{"formula": "CoCp2 adsorbed on bare RuAl(110)", "case": "coverage 1.00 per nm², intact", "xc": "rev-vdW-DF2", "remark": "partly dissociated, with a bond stretched by over 18%; at best metastable, as a reacted form is lower in r2SCAN+rVV10", "shortest bond from adsorbate Co to surface Al [Å]": 2.39}